DFT results

formula, space group, system, theory, vacuum work function [eV]
orthorhombic Cu2Al, Cmcm, "(001) face, 6.4 Å film", mBEEF, 4.76
HfTiNbSn, -, "(110) film, about 12 Å thick, with Al for the outermost Sn", rev-vdW-DF2, 4.61